{"compound": "an adlayer of tmeda on Co/Si-terminated CoSi2(110)", "system": "1.62 nm² cell, tmeda: tetramethylethylenediamine", "method": "rev-vdW-DF2", "work function Φ at 2.5 nm⁻² [eV]": 3.13, "average net Bader charge on each adsorbate at 2.5 nm^-2 [e]": 0.01}
{"compound": "Pd2Al3", "space_group": "P-3m1", "system": "jump of one host Pd atom into a neighboring Pd vacancy, 4.22 Å jump with fractional vector 1, 1, 0", "method": "PBEsol + a wind-force scattering model", "remark": "the same calculation in r2SCAN missed its lab check; its sign is often wrong in transition metals; the jump passes through an intermediate minimum", "K (= Z*w·ρ, j ∥ jump direction, negative along the electron flow) [micro-ohm cm]": -277}
{"compound": "γ-TiAl", "space_group": "#123", "system": "(110) single crystal, transport along [1-10], fully diffuse surface scattering (p = 0)", "method": "r²SCAN + a Boltzmann size-effect model", "remark": "not checked against measurements; its bulk resistivity comes from a calculation that missed its lab check", "resistivity at 295 K for a film thickness of 5 nm [micro-ohm cm]": 22.9, "resistivity at 295 K for a film thickness of 10 nm [micro-ohm cm]": 18.6, "resistivity at 295 K for a film thickness of 20 nm [micro-ohm cm]": 16.3}
{"compound": "organosilicate glass (SiCOH) with CH3/Si = 1 (Si22C22O33H66 model)", "system": "reaction Si-O + HCl → Si-Cl + H-O of one molecule with one Si-O bond, one site selected for low final-state energy, d(Si–O) = 1.65 Å, ∠Si–O–Si = 128°, attacked Si with 3 O and 1 C neighbors, leaving O with 2 Si", "method": "r²SCAN+rVV10", "remark": "barely checked against measurements; the glass is a bond-switching model; probably about 0.2 eV too low, to judge by coupled cluster on molecules", "transition state energy ETS (referenced to the free gas and pristine glass) [eV]": 1.03, "barrier to reaction from the molecule's energetically most favourable state beside the bond [eV]": 1.27}